Simulation summary

Within DFT-LDA, ZrInAl2 [P4/mmm] (remark: without LO-TO splitting) is found to have a highest optical phonon frequency at Γ of 300 1/cm.

Ni6PtGe4 [P3m1] was studied in PET-OMat-S (machine-learned potential) (remark: without LO-TO splitting), where its highest optical phonon frequency at Γ equals 304 1/cm.

Within MACE-MPA-0 (machine-learned potential), LaAgN [P4/nmm] (remark: doubtful: it relaxed to a cell whose proportions differ from the given one's by over 8%; without LO-TO splitting) is found to have a highest optical phonon frequency at Γ of 477 1/cm.

Within PET-OMAD-S (machine-learned potential), Mo2InC [R3m] (remark: without LO-TO splitting) is found to have a highest optical phonon frequency at Γ of 616 1/cm.

Ca3HfZrO7 [I4mm] was studied in MACE-MPA-0 (machine-learned potential) (remark: without LO-TO splitting), where its highest optical phonon frequency at Γ equals 787 1/cm.

InAl7P2As6 [Pm] was studied in PET-OMAD-S (machine-learned potential) (remark: without LO-TO splitting), where its highest optical phonon frequency at Γ equals 428 1/cm.

Y6CdIn5 [Cmmm] was studied in MACE-MPA-0 (machine-learned potential) (remark: without LO-TO splitting), where its highest optical phonon frequency at Γ equals 153 1/cm.

C11H15CuCl2N2O2 [P1] was studied in r2SCAN+D3(BJ) (remark: without LO-TO splitting), where its highest optical phonon frequency at Γ equals 3567 1/cm.

Within PET-OMat-S (machine-learned potential), Cd5HgSTe5 [Pmm2] (remark: without LO-TO splitting) is found to have a highest optical phonon frequency at Γ of 218 1/cm.

Within DFT (PBEsol), NbCu3 [Pm-3m] (remark: without LO-TO splitting) is found to have a highest optical phonon frequency at Γ of 197 1/cm.

AgVF6 [R-3] was studied in WC (remark: without LO-TO splitting), where its highest optical phonon frequency at Γ equals 631 1/cm.

VRu2HfN4 [P3m1] was studied in PET-OMat-S (machine-learned potential) (remark: without LO-TO splitting), where its highest optical phonon frequency at Γ equals 597 1/cm.

MnFe2Pt2Pd5 [P4/mmm] was studied in MACE-MPA-0 (machine-learned potential) (remark: without LO-TO splitting), where its highest optical phonon frequency at Γ equals 236 1/cm.

Li2BaSnSTeSe2 [Cm] was studied in MACE-MPA-0 (machine-learned potential) (remark: without LO-TO splitting), where its highest optical phonon frequency at Γ equals 315 1/cm.

Ti2BiAs [R-3m] was studied in PET-MAD-S 1.6 (machine-learned potential) (remark: without LO-TO splitting), where its highest optical phonon frequency at Γ equals 302 1/cm.

ThCr2Si2-type BaCu2S2 (applied [001]–[100] shear of +5.4%) was studied in DFT (PBEsol) (remark: without LO-TO splitting), where its highest optical phonon frequency at Γ equals 304 1/cm.

Within MACE-MPA-0 (machine-learned potential), W3Co3Pt2 [Pmm2] (remark: without LO-TO splitting) is found to have a highest optical phonon frequency at Γ of 217 1/cm.

Within EAM (force field), Cu4FeAl5 [P4/mmm] (remark: without LO-TO splitting) is found to have a highest optical phonon frequency at Γ of 266 1/cm.

Within PET-OMat-S (machine-learned potential), Ti2Ag3 [Cmcm] (remark: without LO-TO splitting) is found to have a highest optical phonon frequency at Γ of 211 1/cm.

Within PET-OMat-S (machine-learned potential), Hf2TiW3C2 [P3m1] (remark: without LO-TO splitting) is found to have a highest optical phonon frequency at Γ of 633 1/cm.

Within EAM (force field), TiAu [Pm-3m] (constrained to the WAu lattice) (remark: without LO-TO splitting) is found to have a highest optical phonon frequency at Γ of 207 1/cm.

Within PET-MAD-S 1.6 (machine-learned potential), strontium thioaluminate (SrAl2S4) [I422] (remark: without LO-TO splitting) is found to have a highest optical phonon frequency at Γ of 519 1/cm.

Within DFT (PBEsol), Ge2N2O [Cmc2_1] (under uniaxial strain of -2% in the [010] direction) (remark: without LO-TO splitting) is found to have a highest optical phonon frequency at Γ of 880 1/cm.

Within DFT (PBEsol), CuC4N6 [P4_2/mnm] (remark: without LO-TO splitting) is found to have a highest optical phonon frequency at Γ of 2335 1/cm.